[PBEsol] Sr2CaIn2As4 (C2/m), (110) surface, 8.1 Å film: ionization potential = 4.20 eV
[HSE06] Pd5SnGe (P4/mmm): near-Fermi-level density of states (DOS, window half-width ≈ 0.4 eV) = 0.165 states/eV per atom